Calculated properties

| Formula | Case | Method | Remark | Result |
|---|---|---|---|---|
| amorphous Ga-Zn oxide (Ga:Zn = 5:1) | O atom (neighbours Ga at 1.85 Å (which has 4 O), Ga at 1.88 Å (4 O), Ga at 1.93 Å (4 O); 2.43 Å from the defect) at an O vacancy (charge +2; the missing O was bonded to 3 Ga; nearest metals Ga at 2.0 Å, Ga at 2.1 Å, Ga at 2.7 Å, Ga at 2.7 Å and Zn at 3.2 Å) | HSE06 ΔSCF on r2SCAN geometries | not checked against measurements; a learned potential made the glass; without the cell's charged background, about 0.2 eV higher per unit of positive charge | ΔEB(O 1s) with respect to the pristine-film O average 0.92 eV |
| a-Al2O3-coated a-InGaZnO4 | O atom (bonded to 2 Al at 1.75 to 1.76 Å and 1 Ga at 1.94 Å; 3.9 Å from the defect's centre; 1.2 Å into the amorphous Al2O3 from the interface) at an O vacancy with 2 N in place of 2 O beside it (charge +2; 0.8 Å into the amorphous InGaZnO4 from the interface) in a stack | HSE06 ΔSCF | atoms' shifts narrowly missed their lab check; one small model of the interface; includes a wider rearrangement of the stack | EB(O 1s, with defect) − EB(O 1s, same atom without defect) 1.18 eV |
| m-hafnium dioxide | missing O atom paired with a Sc-for-Hf substitution, charge +1, on the O site with 3 Hf at 2.04 to 2.14 Å, atom: O with 2 Hf at 2.00 to 2.10 Å and 1 Sc at 2.14 Å, 2.1 Å from the defect | PBEsol ΔSCF on r2SCAN geometries | such values missed their lab check | O 1s binding energy shift with respect to the corresponding site in the pristine bulk 0.19 eV; O 1s XPS chemical shift vs. the mean of all oxygen sites in the defect-free crystal -0.05 eV |
| amorphous phase of InGaZnO4 (3 K/ps quench) | O atom (of a hydroxyl; neighbours Zn at 1.90 Å (which has 4 O), Zn at 1.95 Å (4 O), Zn at 2.03 Å (5 O); H at 1.032 Å; 1.03 Å from the defect) at interstitial H (charge +1; as a hydroxyl; nearest metals Zn at 2.3 Å, Zn at 2.4 Å, Zn at 2.5 Å, Ga at 2.6 Å and In at 2.9 Å) | r2SCAN ΔSCF | a learned potential made the glass; includes a lasting rearrangement of the glass; without the cell's charged background, about 0.2 eV higher per unit of positive charge | ΔEB(O 1s) with respect to the pristine-film O average 1.09 eV |
| amorphous Ga-Zn oxide (Ga:Zn = 1:2) | O atom (of those within 4 Å) whose 1s level changes most at interstitial H (charge -1) | LAK ΔSCF on r2SCAN geometries | not checked against measurements; a learned potential made the glass; without the cell's charged background, about 0.2 eV higher per unit of positive charge; some sites include a lasting rearrangement of the glass; most sites probably have a lower form | O 1s BE shift vs. the defect-free film's O mean (average of the 5 sites with 4 Zn as bonded neighbors) -0.71 eV |
| (10-10)-oriented GaN whose outermost Ga atoms each carry one NH2 and whose outermost N atoms each carry one H | O atom (in C2H3O2, which has no bond to the surface; bonded to C; accepting 2 H bonds from N; one of 2 alike) of reacted acetic acid (split into C2H3O2 (with no bond to the surface) and H (on N)), coverage = 1.01/nm2 | PBEsol ΔSCF on r2SCAN+rVV10 geometries | not checked against measurements; other products may be lower | chemical shift ΔEb of the oxygen 1s binding energy relative to oxygen bonded to carbon in AcOH vapour -3.25 eV |
| TiN(111), with a full layer of NH in the places of the next N | O atom (in HO2; bonded to H and O, and to Ti of the surface; donating an H bond to N) of reacted O3 (split into HO2 (with H from the slab, on Ti) and O (on Ti)), coverage 1.08 per nm² | PBEsol ΔSCF on r2SCAN+rVV10 geometries | not checked against measurements; an idealized termination; other products may be lower | O 1s XPS BE shift (ref. O bonded to O in O3 gas, adsorbate-free surface WF added) -6.61 eV |
| a-In-Ga-O (cation ratio In:Ga = 2:1) | O atom (of a hydroxyl; neighbours Ga at 2.02 Å (which has 5 O), In at 2.14 Å (4 O), In at 2.48 Å (6 O); H at 0.977 Å; 0.98 Å from the defect) at interstitial H (charge -1; as a hydroxyl; nearest metals Ga at 2.5 Å, In at 2.5 Å, In at 2.9 Å, In at 2.9 Å and Ga at 2.9 Å) | r2SCAN ΔSCF | a learned potential made the glass; metals trap two of the electrons, and in HSE06 such forms are almost never as stable as charge +1; includes a lasting rearrangement of the glass; without the cell's charged background, about 0.2 eV higher per unit of positive charge | ΔEB(O 1s) with respect to the pristine-film O average 1.65 eV |